First-principles data

We ran r2SCAN on the cobalt chromium oxide CoCr2O4 (#141) and found that its largest on-site spin moment is 2.846 μB.